Relaxed structures from a DFT study of interstitial O near the interface of SiO2 on the polar faces of 4H-SiC (model 3)

They can include metastable forms and reference structures, such as a clean host or a free molecule. Learned potentials proposed many of the starting structures, and made any amorphous part.

A periodic cell (C91H8O63Si119, charge +1, net moment 1 μB), relaxed in r2SCAN:
281
Lattice="11.0972 0 0 -0.4268 11.089 0 -0.2774 0.1456 26.3739" pbc="T T T"
C 4.129 4.505 0.597
C 3.278 7.492 0.58
C 0.043 0.061 0.737
C 8.035 0.796 0.662
C 5.034 1.534 0.688
C 1.964 2.192 0.74
C 10.134 3.02 0.717
C 7.139 3.773 0.667
C 1.159 5.229 0.733
C 6.317 6.717 0.749
C 5.512 9.653 0.665
C 9.303 5.974 0.783
C 0.337 8.181 0.78
C 8.513 8.993 0.811
C 2.42 10.418 0.831
Si 3.721 2.761 1.22
Si 9.776 1.271 1.258
Si 6.742 2.036 1.295
Si 0.731 3.506 1.32
Si 8.853 4.25 1.307
Si 5.855 4.99 1.291
Si 2.871 5.747 1.252
Si 8.034 7.212 1.328
Si 5.016 7.949 1.286
Si 4.194 10.892 1.267
Si -0.099 6.464 1.354
Si 2.034 8.665 1.36
Si 10.234 9.455 1.391
Si 7.177 10.193 1.357
Si 1.63 0.552 1.607
C 9.735 1.284 3.189
C 6.732 2.029 3.189
C 3.729 2.768 3.155
C 0.753 3.506 3.219
C 8.86 4.243 3.206
C 5.865 4.988 3.186
C 2.89 5.737 3.17
C -0.091 6.466 3.242
C 8.022 7.223 3.219
C 5.016 7.948 3.188
C 7.17 10.17 3.232
C 4.175 10.895 3.188
C 2.046 8.672 3.251
C 10.183 9.432 3.273
C 1.621 0.551 3.4
Si 6.306 0.306 3.834
Si 8.445 2.516 3.822
Si 5.443 3.263 3.805
Si 2.465 4.007 3.814
Si 10.571 4.742 3.846
Si 7.582 5.482 3.823
Si 4.59 6.222 3.818
Si 6.729 8.439 3.834
Si 3.749 9.176 3.846
Si 3.351 1.056 3.87
Si 0.317 1.8 3.891
Si 1.617 6.95 3.858
Si 9.732 7.702 3.863
Si 0.774 9.893 3.929
Si 8.885 10.66 3.857
C 6.308 0.302 5.733
C 8.444 2.518 5.729
C 5.45 3.263 5.713
C 2.469 4.005 5.727
C 10.579 4.745 5.748
C 7.585 5.481 5.727
C 4.595 6.222 5.722
C 6.73 8.433 5.735
C 3.749 9.18 5.748
C 3.338 1.052 5.763
C 0.328 1.794 5.778
C 1.619 6.956 5.757
C 9.727 7.7 5.76
C 0.771 9.907 5.806
C 8.877 10.654 5.756
Si 6.731 2.029 6.338
Si 8.87 4.248 6.344
Si 5.873 4.989 6.337
Si 1.621 0.559 6.388
Si 9.721 1.292 6.371
Si 3.75 2.78 6.358
Si 0.764 3.519 6.373
Si 2.896 5.726 6.363
Si -0.088 6.47 6.375
Si 8.016 7.205 6.355
Si 5.022 7.942 6.358
Si 2.05 8.675 6.395
Si 10.153 9.421 6.392
Si 7.164 10.156 6.354
Si 4.18 10.901 6.37
C 6.729 2.026 8.231
C 8.877 4.253 8.237
C 5.872 4.989 8.235
C 7.164 10.149 8.248
C 1.618 0.56 8.287
C 9.726 1.287 8.258
C 3.744 2.778 8.252
C 0.768 3.519 8.273
C 2.893 5.728 8.264
C -0.082 6.478 8.275
C 8.023 7.207 8.25
C 5.018 7.938 8.255
C 2.045 8.679 8.292
C 10.158 9.424 8.287
C 4.173 10.898 8.261
Si 7.163 3.758 8.83
Si -0.092 0.06 8.907
Si 8.014 0.789 8.851
Si 5.014 1.541 8.866
Si 2.048 2.287 8.907
Si 10.153 3.013 8.868
Si 4.163 4.495 8.881
Si 1.191 5.244 8.905
Si 9.31 5.98 8.871
Si 6.313 6.716 8.855
Si 3.315 7.443 8.912
Si 0.34 8.2 8.931
Si 8.455 8.929 8.893
Si 5.454 9.662 8.873
Si 2.468 10.406 8.905
C 8.009 0.779 10.733
C 7.165 3.76 10.71
C 6.323 6.719 10.746
C -0.092 0.064 10.818
C 5.006 1.54 10.762
C 2.049 2.295 10.822
C 10.15 3.005 10.767
C 4.155 4.496 10.793
C 1.185 5.247 10.812
C 9.324 5.982 10.774
C 3.305 7.437 10.83
C 8.469 8.929 10.809
C 5.452 9.653 10.766
C 2.466 10.41 10.806
C 0.345 8.212 10.859
Si 6.728 2.026 11.292
Si 8.875 4.252 11.319
Si 5.88 4.99 11.303
Si 1.622 0.562 11.428
Si 9.694 1.278 11.384
Si 0.749 3.526 11.41
Si 8.037 7.195 11.373
Si 5.025 7.925 11.386
Si 7.16 10.147 11.374
Si 4.18 10.893 11.387
Si 3.761 2.78 11.456
Si 2.877 5.713 11.477
Si -0.074 6.484 11.459
Si 2.058 8.702 11.487
Si 10.166 9.445 11.497
C 6.742 2.016 13.126
C 8.874 4.247 13.209
C 5.868 4.993 13.165
C 1.625 0.595 13.316
C 9.665 1.271 13.3
C 0.711 3.53 13.293
C 8.049 7.181 13.302
C 5.032 7.887 13.265
C 7.151 10.124 13.253
C 4.201 10.889 13.273
C 3.793 2.786 13.441
C 2.87 5.686 13.447
C -0.059 6.493 13.381
C 2.088 8.728 13.427
C 10.173 9.47 13.467
Si 7.564 5.438 13.68
Si 6.328 0.325 13.79
Si 0.272 1.797 13.834
Si 8.393 2.532 13.759
Si 6.734 8.383 13.834
Si 3.37 1.023 13.923
Si 5.606 3.283 13.875
Si 10.531 4.775 13.92
Si 4.622 6.161 13.898
Si 1.652 7.008 14.046
Si 9.742 7.707 14.004
Si 3.858 9.169 13.968
Si 8.794 10.652 13.992
Si 2.389 3.925 14.053
Si 0.823 10.002 14.069
O 6.431 0.503 15.407
O 0.081 1.874 15.44
O 7.943 2.866 15.385
C 6.795 3.536 15.422
O 3.43 0.849 15.545
O 10.214 4.859 15.534
O 4.856 5.916 15.502
H 9.668 7.661 15.482
O 6.708 8.234 15.455
O 4.235 9.141 15.596
O 8.468 10.697 15.619
O 2.047 3.633 15.677
O 1.747 7.209 15.68
O 1.024 10.25 15.711
H 6.601 3.989 16.388
Si 1 2.645 16.524
Si 5.558 8.737 16.494
Si 7.122 11.087 16.471
Si 2.407 0.169 16.606
Si 10.498 4.882 17.13
Si 4.68 6.057 17.105
Si 1.835 6.771 17.242
O 1.696 1.445 17.331
O 6.331 9.916 17.285
O 7.916 1.149 17.511
O -0.011 3.423 17.512
O 0.573 5.874 17.52
O 3.145 5.879 17.488
O 5.199 7.538 17.51
O 2.729 10.534 17.821
O 5.471 4.884 17.856
O 9.301 5.487 18.038
O 1.81 7.871 18.42
Si 7.588 1.657 18.987
O 7.005 3.166 18.973
Si 5.711 4.093 19.252
O 10.5 7.64 19.434
Si 2.579 10.527 19.441
Si 9.616 6.262 19.466
O 6.514 0.678 19.718
O 4.454 3.166 19.665
Si 0.897 8.223 19.732
O 8.979 1.638 19.81
O 1.148 9.834 19.841
O 3.829 9.608 19.928
O 8.168 6.671 20.027
O 3.06 0.933 20.073
O 5.998 5.192 20.394
O 10.414 5.154 20.358
O 5.865 7.854 20.506
Si 3.834 2.166 20.795
Si 6.768 6.551 20.816
Si 4.772 8.922 21.052
O 1.353 7.622 21.173
Si 6.27 0.588 21.333
Si 9.039 1.703 21.419
O 5.012 1.525 21.706
O 2.903 3.033 21.78
Si 10.347 4.496 21.836
O 5.58 10.141 21.77
O 9.386 3.203 21.869
O 10.127 0.673 22.007
O 7.595 1.227 22.01
O 2.777 5.688 22.095
O 3.809 8.113 22.055
Si 2.46 7.267 22.305
O 7.106 6.417 22.396
O 0.68 4.133 22.465
Si 2.282 4.246 22.642
O 9.649 5.598 22.767
O 8.744 9.643 23.252
Si 8.264 6.015 23.441
Si 9.508 11.062 23.443
O 2.009 7.596 23.864
O -0.118 11.021 24.107
O 2.706 4.193 24.22
O 8.675 7.289 24.329
Si 8.062 8.751 24.42
O 9.04 0.839 24.465
O 7.789 4.912 24.492
O 6.456 8.624 24.518
O 5.289 4.147 24.599
O 7.144 2.436 24.657
O 4.082 6.415 24.75
O 3.962 9.12 24.678
O 5.965 11.11 24.656
Si 3.17 7.739 25.044
Si 3.924 4.832 25.102
Si 7.598 0.998 25.181
Si 6.767 3.885 25.186
Si 5.388 9.682 25.181
Si 0.831 0.398 25.552
O 1.371 1.973 25.694
O 8.543 9.457 25.787
O 1.753 10.553 25.78
H 4.764 1.662 25.962
H 9.89 3.19 25.992
H 0.83 5.369 26.008
H 6.057 6.862 26.027
H 9.062 6.135 26.069
H 0.06 8.337 26.055

A periodic cell (C91H8O63Si119, charge +1, net moment 1 μB), relaxed in r2SCAN:
281
Lattice="11.0972 0 0 -0.4268 11.089 0 -0.2774 0.1456 26.3739" pbc="T T T"
C 4.121 4.499 0.596
C 3.269 7.487 0.582
C 0.035 0.055 0.74
C 8.027 0.79 0.665
C 5.026 1.528 0.69
C 1.956 2.186 0.743
C 10.126 3.014 0.719
C 7.132 3.768 0.667
C 1.151 5.223 0.735
C 5.504 9.647 0.668
C 9.294 5.969 0.785
C 6.309 6.711 0.75
C 0.329 8.175 0.782
C 8.505 8.987 0.814
C 2.412 10.412 0.834
Si 3.713 2.754 1.222
Si 9.768 1.264 1.262
Si 6.734 2.03 1.298
Si 0.723 3.499 1.323
Si 8.845 4.244 1.31
Si 5.847 4.984 1.293
Si 2.862 5.741 1.254
Si 8.025 7.206 1.331
Si 5.008 7.943 1.29
Si 4.186 10.886 1.271
Si -0.108 6.458 1.356
Si 2.025 8.659 1.364
Si 10.225 9.448 1.395
Si 7.168 10.187 1.36
Si 1.621 0.546 1.611
C 9.726 1.276 3.192
C 6.723 2.023 3.191
C 3.72 2.762 3.157
C 0.744 3.499 3.221
C 8.851 4.237 3.208
C 5.856 4.981 3.187
C 2.882 5.73 3.17
C -0.1 6.46 3.243
C 8.013 7.217 3.222
C 5.006 7.942 3.191
C 7.161 10.164 3.235
C 4.166 10.889 3.192
C 2.037 8.666 3.254
C 10.173 9.426 3.276
C 1.611 0.544 3.403
Si 6.298 0.299 3.838
Si 8.436 2.51 3.825
Si 5.434 3.256 3.808
Si 2.456 4.001 3.816
Si 10.562 4.737 3.848
Si 7.573 5.476 3.825
Si 4.581 6.216 3.82
Si 6.72 8.433 3.838
Si 3.342 1.048 3.874
Si 0.307 1.793 3.894
Si 1.608 6.944 3.86
Si 9.722 7.696 3.867
Si 3.74 9.169 3.85
Si 0.764 9.885 3.933
Si 8.876 10.653 3.861
C 6.299 0.294 5.737
C 8.434 2.511 5.73
C 5.441 3.256 5.715
C 2.461 3.999 5.727
C 10.569 4.739 5.747
C 7.575 5.475 5.728
C 4.585 6.216 5.724
C 6.719 8.428 5.739
C 3.328 1.044 5.766
C 0.317 1.786 5.78
C 1.61 6.949 5.758
C 9.717 7.693 5.764
C 3.739 9.172 5.753
C 0.759 9.899 5.811
C 8.866 10.646 5.759
Si 6.722 2.022 6.34
Si 8.861 4.243 6.346
Si 5.864 4.983 6.339
Si 1.609 0.55 6.391
Si 9.71 1.283 6.373
Si 3.74 2.773 6.359
Si 0.755 3.514 6.371
Si 2.886 5.72 6.365
Si -0.097 6.464 6.377
Si 8.005 7.2 6.359
Si 5.013 7.935 6.364
Si 2.04 8.668 6.4
Si 10.141 9.413 6.4
Si 7.154 10.149 6.362
Si 4.17 10.893 6.375
C 6.72 2.019 8.233
C 8.868 4.247 8.237
C 5.862 4.983 8.236
C 1.604 0.549 8.29
C 9.712 1.278 8.258
C 3.733 2.77 8.252
C 0.758 3.513 8.266
C 2.883 5.722 8.264
C -0.09 6.473 8.275
C 8.011 7.202 8.253
C 5.01 7.93 8.262
C 2.035 8.673 8.296
C 10.143 9.416 8.297
C 7.154 10.141 8.259
C 4.163 10.889 8.265
Si 7.153 3.752 8.829
Si 10.988 0.053 8.917
Si 8.003 0.782 8.859
Si 5.006 1.532 8.865
Si 2.033 2.278 8.898
Si 10.145 3.002 8.862
Si 4.153 4.49 8.88
Si 1.18 5.238 8.904
Si 9.3 5.98 8.871
Si 6.305 6.708 8.865
Si 3.305 7.437 8.917
Si 0.329 8.195 8.937
Si 8.441 8.917 8.911
Si 5.444 9.654 8.882
Si 2.457 10.399 8.91
C 7.995 0.772 10.747
C 10.144 2.992 10.748
C 7.158 3.754 10.706
C 10.98 0.059 10.833
C 4.997 1.533 10.763
C 2.027 2.281 10.809
C 4.147 4.489 10.788
C 1.177 5.241 10.812
C 9.319 5.986 10.764
C 6.314 6.708 10.759
C 3.297 7.431 10.836
C 8.452 8.911 10.833
C 5.441 9.645 10.775
C 2.455 10.404 10.812
C 0.335 8.21 10.865
Si 6.721 2.026 11.291
Si 8.88 4.25 11.29
Si 5.875 4.981 11.312
Si 1.6 0.552 11.429
Si 9.671 1.287 11.407
Si 3.732 2.769 11.417
Si 0.734 3.516 11.4
Si 8.026 7.168 11.419
Si 5.018 7.916 11.396
Si 7.149 10.137 11.393
Si 4.171 10.885 11.393
Si 2.87 5.703 11.475
Si -0.083 6.481 11.459
Si 2.048 8.695 11.493
Si 10.148 9.436 11.51
C 6.718 2.022 13.145
C 8.91 4.264 13.122
C 5.868 4.973 13.171
C 1.597 0.582 13.315
C 9.622 1.291 13.336
C 0.7 3.52 13.284
C 5.028 7.877 13.277
C 7.136 10.117 13.276
C 4.193 10.886 13.283
C 3.733 2.764 13.397
C 2.87 5.675 13.448
C -0.056 6.494 13.385
C 8.032 7.13 13.351
C 2.082 8.723 13.436
C 10.153 9.463 13.481
Si 5.501 3.263 13.733
Si 6.32 0.328 13.807
Si 0.244 1.794 13.838
Si 8.349 2.635 13.821
Si 7.572 5.327 13.837
Si 3.34 1.005 13.91
Si 10.528 4.771 13.887
Si 4.627 6.146 13.896
Si 6.736 8.36 13.856
Si 2.364 3.921 14.038
Si 9.725 7.691 14.019
Si 3.853 9.162 13.974
Si 8.779 10.658 14.009
Si 1.656 7 14.05
Si 0.804 9.991 14.073
C 7.562 3.822 15.214
O 6.463 0.578 15.416
O 0.08 1.866 15.448
O 3.413 0.858 15.534
O 10.221 4.839 15.514
O 4.884 5.919 15.504
H 9.694 7.65 15.501
O 6.702 8.235 15.481
O 4.231 9.151 15.604
O 8.462 10.686 15.642
O 2.046 3.625 15.667
O 1.797 7.185 15.688
O 1.017 10.245 15.715
Si 1.003 2.64 16.523
O 7.657 3.737 16.499
Si 5.549 8.746 16.506
Si 7.121 11.103 16.483
Si 2.402 0.167 16.6
H 7.205 4.461 16.98
Si 10.511 4.88 17.11
Si 4.71 6.05 17.101
Si 1.873 6.741 17.248
O 1.698 1.443 17.337
O 6.305 9.943 17.288
O 7.923 1.177 17.511
O -0.011 3.42 17.509
O 3.184 5.84 17.51
O 0.597 5.856 17.505
O 5.198 7.539 17.523
O 5.573 4.882 17.821
O 2.736 10.532 17.809
O 9.317 5.505 18.017
O 1.84 7.837 18.43
Si 7.6 1.66 18.999
O 7.011 3.17 19.076
Si 5.706 4.103 19.264
O 10.509 7.639 19.424
Si 2.586 10.528 19.427
Si 9.621 6.266 19.457
O 4.425 3.194 19.626
O 6.531 0.663 19.71
Si 0.911 8.214 19.725
O 8.996 1.628 19.812
O 1.157 9.826 19.821
O 3.836 9.614 19.922
O 8.161 6.659 20.005
O 3.063 0.937 20.057
O 10.409 5.153 20.348
O 5.946 5.239 20.376
O 5.889 7.893 20.517
Si 3.826 2.183 20.767
Si 6.766 6.57 20.811
Si 4.772 8.939 21.057
O 1.352 7.623 21.175
Si 6.27 0.604 21.325
Si 9.046 1.702 21.421
O 5.024 1.568 21.669
O 2.896 3.043 21.758
Si 10.347 4.5 21.83
O 5.555 10.169 21.784
O 9.393 3.202 21.866
O 10.126 0.668 22.015
O 7.595 1.237 22.005
O 3.811 8.117 22.048
O 2.783 5.693 22.092
Si 2.462 7.27 22.305
O 7.107 6.407 22.384
O 0.681 4.143 22.457
Si 2.284 4.251 22.634
O 9.647 5.601 22.759
O 8.734 9.637 23.254
Si 8.262 6.009 23.438
Si 9.501 11.055 23.45
O 2.007 7.596 23.861
O -0.125 11.01 24.113
O 2.707 4.186 24.211
O 8.665 7.282 24.327
Si 8.053 8.745 24.422
O 9.032 0.834 24.468
O 7.788 4.9 24.484
O 6.446 8.618 24.517
O 5.286 4.148 24.598
O 7.135 2.428 24.659
O 3.954 9.116 24.68
O 5.958 11.105 24.66
O 4.073 6.411 24.751
Si 3.163 7.736 25.047
Si 3.919 4.827 25.102
Si 7.59 0.992 25.186
Si 6.762 3.88 25.186
Si 5.381 9.677 25.185
Si 0.823 0.391 25.557
O 1.362 1.966 25.697
O 8.533 9.45 25.789
O 1.746 10.546 25.784
H 4.756 1.655 25.964
H 9.881 3.183 25.994
H 0.819 5.363 26.009
H 6.05 6.857 26.029
H 9.052 6.129 26.07
H 0.052 8.332 26.058

A periodic cell (C91H8O63Si119, charge +2), relaxed in r2SCAN:
281
Lattice="11.0972 0 0 -0.4268 11.089 0 -0.2774 0.1456 26.3739" pbc="T T T"
C 4.124 4.498 0.597
C 3.272 7.487 0.585
C 0.038 0.054 0.742
C 8.03 0.79 0.667
C 5.029 1.527 0.692
C 1.959 2.186 0.744
C 10.128 3.014 0.721
C 7.136 3.767 0.668
C 1.154 5.223 0.737
C 5.506 9.647 0.67
C 9.296 5.969 0.788
C 6.311 6.711 0.753
C 0.332 8.175 0.784
C 8.507 8.986 0.816
C 2.415 10.412 0.838
Si 3.715 2.754 1.221
Si 9.771 1.264 1.261
Si 6.737 2.03 1.296
Si 0.725 3.499 1.322
Si 8.848 4.244 1.309
Si 5.849 4.983 1.291
Si 2.865 5.741 1.252
Si 8.027 7.207 1.331
Si 5.01 7.943 1.29
Si 4.189 10.886 1.271
Si -0.105 6.458 1.355
Si 2.028 8.659 1.364
Si 10.228 9.448 1.394
Si 7.17 10.186 1.36
Si 1.624 0.546 1.611
C 9.728 1.276 3.195
C 6.726 2.023 3.194
C 3.723 2.761 3.159
C 0.746 3.499 3.223
C 8.853 4.237 3.21
C 5.859 4.981 3.189
C 2.884 5.73 3.172
C -0.098 6.46 3.245
C 8.014 7.218 3.225
C 5.009 7.942 3.194
C 7.163 10.164 3.238
C 4.169 10.889 3.195
C 2.039 8.666 3.257
C 10.175 9.426 3.278
C 1.614 0.544 3.406
Si 6.3 0.299 3.836
Si 8.438 2.51 3.822
Si 5.436 3.257 3.805
Si 2.459 4.001 3.813
Si 10.564 4.737 3.845
Si 7.576 5.476 3.823
Si 4.583 6.216 3.818
Si 6.722 8.433 3.837
Si 3.743 9.169 3.849
Si 3.344 1.049 3.872
Si 0.309 1.793 3.892
Si 1.61 6.944 3.858
Si 9.724 7.696 3.865
Si 0.766 9.885 3.931
Si 8.878 10.653 3.859
C 6.301 0.295 5.741
C 8.436 2.512 5.733
C 5.443 3.256 5.719
C 2.463 3.999 5.729
C 10.571 4.74 5.749
C 7.577 5.476 5.731
C 4.588 6.216 5.728
C 6.721 8.429 5.743
C 3.33 1.044 5.77
C 0.319 1.786 5.782
C 1.612 6.949 5.761
C 9.718 7.693 5.767
C 3.741 9.172 5.757
C 0.76 9.898 5.813
C 8.868 10.646 5.763
Si 6.725 2.022 6.336
Si 8.863 4.244 6.342
Si 5.867 4.985 6.334
Si 1.61 0.549 6.385
Si 9.71 1.282 6.37
Si 3.743 2.773 6.355
Si 0.756 3.515 6.364
Si 2.888 5.72 6.361
Si -0.094 6.465 6.373
Si 8.006 7.201 6.357
Si 5.015 7.935 6.362
Si 2.041 8.668 6.397
Si 10.143 9.413 6.397
Si 7.156 10.15 6.361
Si 4.173 10.893 6.372
C 6.723 2.02 8.237
C 8.87 4.25 8.241
C 5.865 4.985 8.239
C 1.603 0.547 8.29
C 9.712 1.277 8.262
C 3.735 2.77 8.258
C 0.759 3.516 8.264
C 2.885 5.723 8.268
C -0.087 6.475 8.276
C 8.011 7.204 8.259
C 5.013 7.93 8.269
C 2.037 8.673 8.3
C 10.144 9.416 8.302
C 7.155 10.143 8.267
C 4.165 10.889 8.27
Si 7.156 3.753 8.821
Si 10.988 0.052 8.913
Si 8.003 0.783 8.859
Si 5.011 1.531 8.858
Si 2.028 2.277 8.882
Si 10.147 3.002 8.854
Si 4.157 4.494 8.871
Si 1.182 5.24 8.899
Si 9.305 5.985 8.866
Si 6.307 6.708 8.864
Si 3.307 7.438 8.916
Si 0.331 8.195 8.936
Si 8.443 8.919 8.911
Si 5.446 9.653 8.883
Si 2.458 10.4 8.906
C 10.146 2.991 10.742
C 7.163 3.755 10.708
C 7.993 0.774 10.765
C 5.004 1.534 10.77
C 2.012 2.277 10.798
C 4.153 4.49 10.794
C 1.179 5.242 10.815
C 9.325 5.994 10.763
C 6.317 6.707 10.776
C 3.3 7.432 10.84
C 8.451 8.914 10.841
C 5.443 9.644 10.784
C 2.457 10.408 10.814
C 10.551 11.147 10.836
C 0.337 8.212 10.872
Si 6.73 2.032 11.285
Si 8.892 4.256 11.267
Si 5.886 4.98 11.302
Si 1.596 0.547 11.425
Si 9.677 1.29 11.405
Si 3.71 2.761 11.362
Si 0.729 3.52 11.393
Si 8.034 7.173 11.418
Si 5.016 7.916 11.404
Si 7.147 10.135 11.403
Si 4.172 10.882 11.393
Si 2.871 5.709 11.473
Si -0.077 6.484 11.464
Si 2.05 8.699 11.492
Si 10.148 9.436 11.514
C 8.921 4.273 13.089
C 6.715 2.048 13.199
C 5.88 4.951 13.222
C 1.589 0.579 13.314
C 9.621 1.296 13.344
C 0.693 3.521 13.282
C 5.029 7.871 13.29
C 7.133 10.12 13.29
C 4.195 10.889 13.287
C 3.685 2.751 13.368
C 2.875 5.674 13.447
C -0.047 6.495 13.411
C 8.036 7.135 13.359
C 2.085 8.731 13.432
Si 5.403 3.237 13.517
C 10.151 9.465 13.488
Si 6.315 0.321 13.834
Si 0.248 1.795 13.846
Si 8.393 2.66 13.811
Si 7.619 5.343 13.821
Si 3.325 0.986 13.907
Si 10.525 4.77 13.881
Si 4.62 6.149 13.918
Si 6.734 8.361 13.872
Si 2.347 3.934 14.029
Si 9.732 7.697 14.035
Si 3.853 9.163 13.982
Si 8.779 10.657 14.023
Si 1.675 7.013 14.057
Si 0.802 9.99 14.078
C 7.743 3.911 15.26
O 6.474 0.59 15.435
O 3.409 0.867 15.529
O 0.086 1.878 15.455
O 10.11 4.772 15.506
O 4.893 5.897 15.519
H 9.689 7.652 15.517
O 6.701 8.224 15.496
O 4.246 9.172 15.606
O 2.058 3.63 15.655
O 1.899 7.226 15.681
O 1.018 10.251 15.716
O 8.468 10.688 15.654
O 7.402 3.697 16.441
Si 1.021 2.647 16.526
Si 5.55 8.751 16.519
Si 7.132 11.107 16.504
Si 2.406 0.168 16.605
H 6.863 4.396 16.946
Si 10.497 4.884 17.096
Si 4.698 6.051 17.115
Si 1.888 6.752 17.236
O 1.711 1.451 17.338
O 6.315 9.943 17.298
O 0.56 5.917 17.352
O 7.937 1.19 17.518
O 0.026 3.452 17.509
O 3.175 5.811 17.519
O 5.174 7.542 17.526
O 5.594 4.877 17.812
O 2.739 10.526 17.806
O 9.313 5.481 18.02
O 1.847 7.806 18.447
Si 7.609 1.66 19.016
O 7.016 3.173 19.067
Si 5.71 4.096 19.283
O 10.513 7.615 19.412
Si 2.586 10.521 19.43
Si 9.615 6.25 19.465
O 4.426 3.188 19.616
O 6.536 0.663 19.713
Si 0.907 8.201 19.734
O 9.004 1.637 19.823
O 1.155 9.814 19.808
O 3.838 9.61 19.918
O 3.06 0.933 20.05
O 8.153 6.649 20
O 10.408 5.135 20.344
O 5.935 5.246 20.373
O 5.888 7.893 20.518
Si 3.821 2.178 20.766
Si 6.764 6.572 20.819
Si 4.769 8.938 21.061
O 1.342 7.621 21.185
Si 6.27 0.602 21.331
Si 9.049 1.702 21.437
O 5.023 1.568 21.662
O 2.895 3.045 21.748
Si 10.349 4.496 21.837
O 5.552 10.168 21.785
O 9.39 3.203 21.881
O 10.128 0.664 22.019
O 7.594 1.237 22.008
O 3.804 8.116 22.046
O 2.781 5.692 22.09
Si 2.457 7.267 22.312
O 7.108 6.402 22.387
O 0.683 4.14 22.46
Si 2.286 4.25 22.635
O 9.65 5.612 22.748
O 8.737 9.633 23.256
Si 8.267 6.007 23.441
Si 9.505 11.049 23.455
O 2.005 7.595 23.867
O -0.121 11.006 24.115
O 2.714 4.181 24.209
O 8.665 7.28 24.332
Si 8.054 8.744 24.425
O 9.034 0.832 24.47
O 7.801 4.892 24.482
O 6.447 8.616 24.518
O 5.294 4.154 24.596
O 7.135 2.425 24.66
O 3.955 9.115 24.68
O 5.96 11.103 24.66
O 4.074 6.411 24.751
Si 3.924 4.827 25.101
Si 3.164 7.736 25.05
Si 7.592 0.99 25.186
Si 6.768 3.879 25.185
Si 5.382 9.675 25.185
Si 0.828 0.39 25.558
O 1.366 1.965 25.699
O 8.535 9.449 25.791
O 1.751 10.546 25.787
H 4.759 1.654 25.966
H 9.884 3.183 25.996
H 0.822 5.363 26.011
H 6.051 6.858 26.031
H 9.054 6.13 26.073
H 0.055 8.333 26.06
